We ran r2SCAN on the (10-1) surface of ZrTi5C6 (space group C2/m) and found that its work function is 4.44 eV.
We ran r2SCAN on a (0001)-oriented surface of VRu3Ge2 (space group #164) and found that its work function is 4.48 eV.
When a (111)-oriented surface of Heusler Co2TiSn is calculated with PBEsol, the work function is 3.29 eV.
We ran PBEsol on a (110)-oriented surface of half-Heusler MgCuSb (space group #216) and found that its work function is 4.01 eV.
When a (010)-oriented surface of Nb2BN (space group #63) is calculated with r2SCAN, the work function is 2.85 eV.
We ran r2SCAN on a (001)-oriented surface of LuCo (space group #141) and found that its work function is 2.69 eV.
We ran r2SCAN on a (105)-oriented surface of NiPd2 (space group #139) and found that its work function is 4.70 eV.
When a (110)-oriented surface of LiMo4Co5Ge5 (space group #82) (no spin) is calculated with r2SCAN+rVV10, the work function is 4.30 eV.
We ran r2SCAN on a (100)-oriented surface of Mn4Ni2Cu2N (space group #139) and found that its work function is 4.24 eV.
We ran r2SCAN on a (311)-oriented surface of MnFe2 (space group #227) and found that its work function is 4.15 eV.
When a (10-11)-oriented surface of NiSi5 (space group #164) (no spin) is calculated with r2SCAN, the work function is 4.79 eV.
When the (103) surface of YMn2Si2 (space group I4/mmm) is calculated with r2SCAN, the work function is 3.78 eV.
We ran r2SCAN on a (013)-oriented surface of VCo3Pd2 (space group #47) and found that its work function is 4.65 eV.
When a (111)-oriented surface of antiperovskite Mn3ZnN (space group #221) is calculated with r2SCAN, the work function is 4.61 eV.
When a (214)-oriented surface of Mo3Mn (space group #123) is calculated with r2SCAN, the work function is 4.07 eV.
We ran r2SCAN on a (0001)-oriented surface of VN (space group #194) and found that its work function is 3.52 eV. Experiment gives VN (Fm-3m) a work function of 2.75 eV (thermionic emission).
We ran PBEsol on a (110)-oriented surface of LiCa6Ni5N6 (space group #10) and found that its work function is 2.68 eV.
When the (110) surface of YCoC (space group P4/mmm) is calculated with r2SCAN, the work function is 3.73 eV.
When a (11-24)-oriented surface of La2Be2GeSi (space group #187) is calculated with r2SCAN, the work function is 3.24 eV.
When a (100)-oriented surface of CaMgPb (space group #62) is calculated with r2SCAN, the work function is 2.25 eV.
We ran r2SCAN on a (210)-oriented surface of ReCoB (space group #62) (no spin) and found that its work function is 5.23 eV.
When a (221)-oriented surface of TiMnRu2 (space group #225) is calculated with r2SCAN, the work function is 4.15 eV.
We ran r2SCAN on a (101)-oriented surface of MnSi (space group #123) and found that its work function is 4.58 eV.
When a (110)-oriented surface of tetragonal WSi2 is calculated with r2SCAN, the work function is 4.22 eV. Measurements on WSi2 (I4/mmm) find a work function of 4.62 eV.